Computed values

## cubic LAO, -1% biaxial strain in the (111) plane
RPBE+D3 results
E(ε) − E(0): 3.282 meV atom⁻¹
mean in-plane stress σ<sub>∥</sub> (positive = tensile): -4.512 GPa

## Mo<sub>4</sub>S<sub>3</sub>Se<sub>3</sub>Te<sub>2</sub> [P3m1], +2.4% biaxial strain in the (0001) plane, other dimensions held
PET-OMat-S+D3(BJ) (machine-learned potential) results
E(ε) − E(0): 15.62 meV atom⁻¹
mean in-plane stress σ<sub>∥</sub> (positive = tensile): 5.013 GPa

## Mg<sub>3</sub>ZnO<sub>4</sub> [R-3m], -0.5% uniaxial strain along [0001]
rigid-ion Morse (force field) results
E(ε) − E(0): 0.182 meV atom⁻¹
applied uniaxial stress (σ > 0 for tension): -1.299 GPa

## yttrium monoxide [F-43m], -2% biaxial strain in the (110) plane
CHGNet 0.3.0 (machine-learned potential) results
E(ε) − E(0): 2.551 meV atom⁻¹
mean in-plane stress σ<sub>∥</sub> (positive = tensile): -1.235 GPa

## BiSbSeTe<sub>2</sub>, ultrathin sheet, +4% biaxial strain in its plane
PET-MAD-S 1.6 (machine-learned potential) results
E(ε) − E(0): 20.05 meV atom⁻¹
average in-plane stress (tensile positive): 2.348 N/m

## stannite Cu<sub>2</sub>HgGeS<sub>4</sub>, +2% biaxial strain in the (001) plane
SevenNet-0 (machine-learned potential) results
E(ε) − E(0): 3.370 meV atom⁻¹
mean in-plane stress σ<sub>∥</sub> (positive = tensile): 1.310 GPa

## W<sub>2</sub>Si<sub>3</sub>C<sub>5</sub> [I-4m2], -3% biaxial strain in the (001) plane
GGA-PBEsol results
remark: doubtful
E(ε) − E(0): 24.63 meV atom⁻¹

## Mg<sub>3</sub>Al<sub>4</sub> [C2/m], +2% biaxial strain in the (001) plane, other dimensions held
EAM (force field) results
remark: doubtful: it relaxed to a cell whose proportions differ from the given one's by over 8%
E(ε) − E(0): 4.650 meV atom⁻¹
mean in-plane stress σ<sub>∥</sub> (positive = tensile): 1.899 GPa

## calcium magnesium silicide [Pnma], +2.4% uniaxial strain along [001]
PET-OMat-S+D3(BJ) (machine-learned potential) results
E(ε) − E(0): 3.139 meV atom⁻¹
applied uniaxial stress (σ > 0 for tension): 1.878 GPa

## Ga<sub>3</sub>SbS<sub>4</sub> [I4/mmm], -1.5% biaxial strain in the (001) plane
MACE-MPA-0 (machine-learned potential) results
E(ε) − E(0): 4.239 meV atom⁻¹
mean in-plane stress σ<sub>∥</sub> (positive = tensile): -2.207 GPa

## hexabromodisilane [C2/m], +1.12% shear strain between [100] and [010]
CHGNet 0.3.0+D3(BJ) (machine-learned potential) results
E(ε) − E(0): 0.026 meV atom⁻¹
shearing stress: 0.043 GPa

## hafnium orthosilicate [P2<sub>1</sub>], -3% biaxial strain in the (001) plane, other dimensions held
MACE-MPA-0 (machine-learned potential) results
E(ε) − E(0): 1.809 meV atom⁻¹
mean in-plane stress σ<sub>∥</sub> (positive = tensile): -0.681 GPa

## HfTi<sub>2</sub>Si<sub>2</sub> [I4/mmm], +2.4% biaxial strain in the (110) plane
PET-OMat-S (machine-learned potential) results
E(ε) − E(0): 15.30 meV atom⁻¹
mean in-plane stress σ<sub>∥</sub> (positive = tensile): 5.810 GPa

## GeSi9 [Imm2], +4.5% shear strain between [100] and [001]
GGA-PBEsol results
E(ε) − E(0): 9.438 meV atom⁻¹
shearing stress: 3.289 GPa

## BiSbTe3 [R3m], +1.5% shear strain between [11-20] and [1-100]
HSE03 results
remark: doubtful: it includes the strain energy of another functional's geometry
E(ε) − E(0): 0.781 meV atom⁻¹

## Cd<sub>8</sub>Se<sub>5</sub>Te<sub>3</sub> [P3m1], -3% biaxial strain in the (0001) plane
PET-OMat-S (machine-learned potential) results
E(ε) − E(0): 13.18 meV atom⁻¹
mean in-plane stress σ<sub>∥</sub> (positive = tensile): -2.246 GPa

## W<sub>4</sub>S<sub>7</sub>Se [Pm], -0.8% biaxial strain in the (001) plane
MACE-MPA-0+D3(BJ) (machine-learned potential) results
E(ε) − E(0): 2.192 meV atom⁻¹
mean in-plane stress σ<sub>∥</sub> (positive = tensile): -2.471 GPa

## Pt<sub>5</sub>InAs [P4/mmm], +2% biaxial strain in the (100) plane
MACE-MPA-0 (machine-learned potential) results
E(ε) − E(0): 7.030 meV atom⁻¹
mean in-plane stress σ<sub>∥</sub> (positive = tensile): 3.199 GPa

## Ni<sub>3</sub>Ga<sub>2</sub>Sb<sub>2</sub> [C2/m], +1.5% uniaxial strain along [100]
PET-OMat-S (machine-learned potential) results
E(ε) − E(0): 1.389 meV atom⁻¹
applied uniaxial stress (σ > 0 for tension): 1.886 GPa

## YSc2In3N6 [Cm], +1.2% biaxial strain in the (001) plane
MACE-MPA-0 (machine-learned potential) results
E(ε) − E(0): 2.959 meV atom⁻¹
mean in-plane stress σ<sub>∥</sub> (positive = tensile): 3.006 GPa

## MgNiFe4O8 [R3m], applied [11-20]–[0001] shear of +1.12%
rigid-ion Morse (force field) results
E(ε) − E(0): 0.219 meV atom⁻¹
shearing stress: 0.610 GPa

## Pt<sub>4</sub>GeSi<sub>3</sub> [Pmc2<sub>1</sub>], -1% uniaxial strain along [010]
PET-OMAD-S (machine-learned potential) results
E(ε) − E(0): 0.914 meV atom⁻¹
applied uniaxial stress (σ > 0 for tension): -1.870 GPa

## BaSnP<sub>2</sub>O<sub>8</sub> [C2/m], +2.4% uniaxial strain along [001]
DFT-LDA results
remark: doubtful: it includes the strain energy of another functional's geometry
E(ε) − E(0): 4.248 meV atom⁻¹

## WTeSe, ultrathin sheet, +1.5% biaxial strain in its plane
Stillinger-Weber (force field) results
E(ε) − E(0): 5.890 meV atom⁻¹
average in-plane stress (tensile positive): 1.805 N/m

## AuIn<sub>4</sub> [Ccce], +1% biaxial strain in the (010) plane
vdW-DF2 results
remark: doubtful
E(ε) − E(0): 0.759 meV atom⁻¹

## HfTiV<sub>2</sub>O<sub>8</sub> [C222], -1% biaxial strain in the (010) plane
CHGNet 0.3.0 (machine-learned potential) results
E(ε) − E(0): 1.774 meV atom⁻¹
mean in-plane stress σ<sub>∥</sub> (positive = tensile): -2.405 GPa

## α-GeTe [R3m], -1% biaxial strain in the (11-20) plane
GGA-PBEsol results
E(ε) − E(0): 1.818 meV atom⁻¹
mean in-plane stress σ<sub>∥</sub> (positive = tensile): -1.064 GPa

## In<sub>6</sub>AlAs<sub>4</sub>Sb<sub>3</sub> [Imm2], +0.5% biaxial strain in the (001) plane
DFT-LDA results
E(ε) − E(0): 0.316 meV atom⁻¹
mean in-plane stress σ<sub>∥</sub> (positive = tensile): 0.357 GPa

## GeBi2Te4, sheet, +1% uniaxial strain in its plane, at right angles to a shortest lattice vector
PET-OMAD-S (machine-learned potential) results
E(ε) − E(0): 0.356 meV atom⁻¹
uniaxial stress (tension positive): 0.507 N/m

## wurtzite indium(III) phosphide [P6<sub>3</sub>mc], +1.6% uniaxial strain along [1-100], other dimensions held
GFN1-xTB (tight binding) results
E(ε) − E(0): 2.156 meV atom⁻¹
applied uniaxial stress (σ > 0 for tension): 1.614 GPa

## In4P2AsSb [R3m], -0.8% biaxial strain in the (0001) plane
PBE+D3 results
E(ε) − E(0): 1.259 meV atom⁻¹
mean in-plane stress σ<sub>∥</sub> (positive = tensile): -0.875 GPa

## hexagonal iron(II) telluride [P6<sub>3</sub>/mmc], -1% uniaxial strain along [0001]
DFT-LDA results
remark: doubtful
E(ε) − E(0): 0.684 meV atom⁻¹
applied uniaxial stress (σ > 0 for tension): -1.560 GPa